First-principles data

rev-vdW-DF2 gives Zn adatom on Ni(111) a shortest bond from adsorbate Zn to surface Ni of 2.41 Å.